We ran rev-vdW-DF2 on subsurface H interstitial at the Al-terminated NiAl(100) surface (energetically most favourable site 2.15–4.3 Å into the slab, at 1.5 H atoms per square nanometre) and found that its height of H above the clean surface's top atoms is -2.75 Å, its distance from H to the nearest Ni is 1.61 Å and its Bader charge of H is -0.62 e.